Within RPBE//rev-vdW-DF2, cyclo[C(CH2)CHCHCHCH] adsorbed on Rh(111) (remark: the same calculation in rev-vdW-DF2 missed its lab check) is found to have an adsorption energy (negative if bound) of -1.92 eV and a formation energy (against CH4(g) and H2(g)) of 6.51 eV.
Within r2SCAN+rVV10, As(OEt)3 adsorbed on hydroxylated α-Al2O3(0001), with 15.3 bridging OH per nm² (coverage 0.73 per nm², intact) is found to have a net Bader charge on the adsorbate of 0.00 e and a vacuum level shift on adsorption of 0.04 eV.